Compound, Space group, System, Theory, Remark, Result
double perovskite Ca₂FeSbO₆, -, "neutral V_{Fe}, 40-atom cell, μi = μi(pure element)", BLYP, not the ground state; doubtful: it includes the strain energy of another functional's geometry, formation energy 4.40 eV
SrCaCoMoO6, I-4, -, r2SCAN, -, reflectivity R(λ = 589 nm) 16.45 %; 589 nm refractive index 2.193; k at 589 nm 0.552; 193 nm refractive index 1.674; k at 193 nm 0.858
CaSc₂Pt₃(110), "P4/mmm, No. 123", 9.2 Å slab, LDA, doubtful: it includes the strain energy of another functional's geometry, specific surface energy 1.39 J m⁻²
MgZrRhIn(110), "F-43m, No. 216", 9.3 Å slab, HSE06, doubtful: it includes the strain energy of another functional's geometry, specific surface energy 1.50 J m⁻²